At the r²SCAN level, an AgCuF3(001) slab (Pnma) (film thickness 11.0 Å) (remark: doubtful) shows a net magnetic moment μ of 0.20 μB per atom. At the GGA-PBEsol level, a MnPdS2(10-10) slab (R-3m) (film thickness 5.4 Å) shows a net magnetic moment μ of 0.49 μB per atom. According to r²SCAN, Hf2TiCrN4 (I-4m2) has a net magnetic moment μ of 0.36 μB per atom. At the r²SCAN level, a (0001) surface slab of RuIr2Co2 (~10 Å thick, indexed on the ordered crystal's axes, outermost Ir replaced by Cu) shows a net magnetic moment μ of 0.92 μB per atom.